{"compound": "Sr2GaPaO6", "space_group": "P2_1/c", "system": "no spin", "method": "DFT-r2SCAN", "density [g/cm³]": 6.89, "crystal binding energy relative to isolated atoms [eV per atom]": 6.14}
{"compound": "NbCu2Au15In2(10-1) slab", "space_group": "C2/m", "method": "DFT-r2SCAN", "surface formation energy [J/m^2]": 0.94}